DFT results

crystal & symmetry & functional & hydrogenic donor binding energy [meV] & effective Bohr radius of a hydrogenic donor [Å] & static permittivity εs in the screened Coulomb potential of a point charge \\
\hline
In2Se2S & I41md & r2SCAN+rVV10 & 59.8 & 15.5 & 7.9 \\
Cs2BaNb2O7 (cesium barium niobium oxide) & C2/m & r2SCAN & 52.2 & 5.03 & 28.9 \\
Mg2In2Te5 (magnesium indium telluride) & C2 & r2SCAN+rVV10 & 30.7 & 24.4 & 9.6 \\
wurtzite ZnTe & P63mc & r2SCAN+rVV10 & 16.7 & 43.1 & 10.0 \\
zinc-blende ZnSe & F-43m & r2SCAN+rVV10 & 20.9 & 37.1 & 9.3 \\
La2Te2S & Cmc21 & r2SCAN+rVV10 & 40.2 & 11.1 & 16.2 \\
MgHgSe2 (magnesium mercury selenide) & P-4m2 & r2SCAN+rVV10 & 10.0 & 54.5 & 13.3 \\
CaMgS2 (calcium magnesium sulfide) & R-3m & r2SCAN+rVV10 & 59.2 & 9.7 & 12.3 \\
Zn4TeSe3 & I-42m & r2SCAN+rVV10 & 18.6 & 39.7 & 9.7 \\
SiTeS & P21/c & r2SCAN+rVV10 & 170.7 & 5.6 & 7.5 \\
AgZnInTe3 (silver zinc indium telluride) & Cm & r2SCAN+rVV10 & 8.2 & 75.0 & 11.6 \\
HgCd2Te2Se & Cmc21 & r2SCAN+rVV10 & 4.5 & 120.5 & 13.2 \\
MgZn3S4 (magnesium zinc sulfide) & Pmn21 & r2SCAN & 54.1 & 16.9 & 7.9 \\
LiAgI2 (lithium silver iodide) & I-42d & r2SCAN+rVV10 & 158.4 & 8.6 & 5.5 \\
Ag2In2SiSe6 & Cc & r2SCAN+rVV10 & 18.6 & 35.0 & 11.1 \\
Zn3BeS4 (zinc beryllium sulfide) & R3m & r2SCAN & 49.1 & 17.5 & 8.4 \\
Cd5TeSe4 & I-4 & r2SCAN+rVV10 & 12.5 & 56.8 & 10.1 \\
Bi3AlS6 (bismuth aluminum sulfide) & Cmc21 & r2SCAN+rVV10 & 2.1 & 59.7 & 59.3 \\
Fr3As2Cl9 & Pnma & r2SCAN & 60.7 & 7.2 & 19.8 \\
In2TeSe2 & I41md & r2SCAN+rVV10 & 37.5 & 22.1 & 8.7 \\
Ag2SnSeS2 & Cmc21 & r2SCAN+rVV10 & 9.6 & 65.0 & 11.6 \\
Zn2VN3 (zinc vanadium nitride) & Cmc21 & r2SCAN & 49.0 & 9.0 & 16.3 \\
pyrite-type zinc diselenide & - & r2SCAN & 15.9 & 21.5 & 20.9 \\
hexagonal zinc indium sulfide & P-3m1 & r2SCAN+rVV10 & 31.4 & 22.0 & 10.4 \\